First-principles data

HSE06 gives Mo substituting for Ga (Mo_Ga) in beta-Ga2O3 (space group C2/m, No. 12) (charge 0, spin 3/2, on the Ga site with 6 O at a mean 2.00 Å, about Cs symmetry, nucleus: Ga with 6 O at 1.93 to 2.08 Å, 3.09 Å from the atom with the most spin, mean of 2 alike) (remark: the isotropic part lacks core polarization) a ⁶⁹Ga isotropic hyperfine coupling of 48.3 MHz and a Ga-69 dipolar hyperfine constant A_dip (A∥ = A_iso + 2A_dip) of 0.85 MHz.
rev-vdW-DF2 predicts that the dissociation of adsorbed C2H4 into adsorbed CH2CH and H on the Al/Ru-terminated RuAl(110) surface has a d_TS(C-H), breaking bond of 1.58 angstrom, an abs(ν_imag) at the TS, rigid slab of 766 cm-1, a transition-state net Bader charge of the adsorbate of -0.60 e and a zero-point energy correction to the forward activation energy of -0.13 eV.